Simulation summary

Task: estimate the PET-OMat-S (machine-learned potential) result for Mg2HgZnSe2S2 (C2).
Answer: bulk modulus 51 GPa

Q: What does r2SCAN give for orthorhombic La2Sb(010) (Pnma) (10.1 Å film)?
A: The electronic DOS in a window of about ±0.2 eV centered on the Fermi energy is 1.214 states/eV per atom.

Q: What does PBEsol give for rhombohedral Y2GaTe (R-3m)?
A: The electronic DOS in a window of about ±0.4 eV centered on the Fermi energy is 0.459 states/eV per atom.

Q: What does HSE06 give for a neutral F interstitial in RbMgIrCl6 (P312) (27-atom cell) (remark: doubtful: the run may have ended in a false, metastable or unconverged electronic or spin state)?
A: The computed widest gap in the density of states around EF is 2.394 eV, the computed ε(lowest unoccupied) − ε(highest occupied) is 0.192 eV and the largest single-site spin moment (m_max) is 0.592 μ_B.

Task: estimate the PBEsol+D3(BJ) result for trigonal SrSn2Ge2(11-20) (P-3m1) (9.6 Å film).
Answer: work function φ 3.81 eV

Q: What does r2SCAN give for cubic AgInSn(110) (F-43m) (7.0 Å film)?
A: The work function φ is 4.28 eV.

Q: What does r2SCAN+D3(BJ) give for a 2D sheet of monoclinic BiSeI (P2_1/m) (1 layer)?
A: The CBM effective mass is 0.26 m_e.

Q: What does r2SCAN+D3(BJ) give for a sheet of SnPtO4 (C2/m) (3 layers)?
A: The direction-averaged hole mass mh (harmonic mean) is 2.435 m_e.

Q: What does HSE06 give for Cl substituting for F in LaInF6 (Fm-3m) (1 in 24)?
A: The computed widest gap in the density of states around EF is 6.630 eV and the computed ε(lowest unoccupied) − ε(highest occupied) is 6.630 eV.

Q: What does HSE06 give for monoclinic ordered Sn2.5Si0.5N4 (Pm)?
A: The D_calc is 5.711 g/cc, the average nearest-neighbor distance is 1.940 Å, the length of lattice vector a is 8.505 Å, the b is 3.332 Å, the unit-cell edge length c is 8.634 Å and the angle β between the conventional lattice vectors a and c is 119.3 deg.

Task: estimate the r2SCAN+D3(BJ) result for rhombohedral La5NS4 (R-3m).
Answer: V/N 23.6 A^3/atom

Q: What does LDA give for orthorhombic NbNi2(001) (Cmcm) (11.0 Å film)?
A: The work function φ is 4.58 eV.

Task: estimate the rev-vdW-DF2 result for Bi substituting for Sn in HfTaSn2S8 (C2/m) (1 in 4) (remark: doubtful: it includes the strain energy of another functional's geometry).
Answer: energy of substitution 1.13 eV

Task: estimate the HSE06 result for hexagonal ZrAuIn(11-20) (P6_3/mmc) (9.6 Å film).
Answer: work function φ 4.25 eV

Task: estimate the HSE06 result for monoclinic ordered Mg0.5Zn0.5InAsSe (Pm).
Answer: V/N 26.8 A^3/atom

Q: What does HSE06 give for hexagonal LaAuSn(11-20) (P6_3mc) (7.1 Å film)?
A: The computed energy gap is 0.00 eV.

Task: estimate the optPBE-vdW result for tetragonal MoFe4 (I4/m).
Answer: electronic DOS in a window of about ±0.2 eV centered on the Fermi energy 0.736 states/eV per atom, DOS spin polarization near EF 5.71 % and largest single-site spin moment (m_max) 2.194 μ_B

Q: What does PBEsol+U give for MgAgAs-type ErPtSb (remark: doubtful: so small a gap may close between the k-points)?
A: The computed energy gap is 0.05 eV.

Q: What does r2SCAN give for monoclinic LaBiO3 (P2_1/c)?
A: The Debye characteristic temperature from elastic data is 195.1 K.

Q: What does mBEEF give for Pb_{In} in monoclinic K2NaInBr4 (P2/m) (1 in 4) (remark: doubtful: it includes the strain energy of another functional's geometry)?
A: The energy of substitution is 1.22 eV.

Q: What does LDA give for Bi_{Sn} in tetragonal Mg7Sn (I4/mmm) (1 in 9)?
A: The electronic DOS in a window of about ±0.4 eV centered on the Fermi energy is 0.395 states/eV per atom.

Task: estimate the PBEsol result for tetragonal BeZnSi2As4 (I-4).
Answer: V/N 20.1 A^3/atom

Q: What does HSE06 give for Bi_{Te} in tetragonal AgCd2AlTe4 (I-42m) (1 in 16)?
A: The computed widest gap in the density of states around EF is 0.638 eV, the computed ε(lowest unoccupied) − ε(highest occupied) is 0.219 eV, the total magnetic moment per cell is 1 μ_B and the largest single-site spin moment (m_max) is 0.293 μ_B.

Task: estimate the PBEsol result for tetragonal MgRuGa(110) (I4mm) (9.0 Å film).
Answer: computed energy gap 0.00 eV